First-principles data

Eu2IrH4 (I4/mmm)
functional: r2SCAN
largest atom-resolved magnetic moment: 6.78 μB
spontaneous magnetization: 1.65 T
absolute DOS spin polarization at EF: 58 %
energy of the lowest non-ferromagnetic order relative to the ferromagnetic state: 27 meV per magnetic atom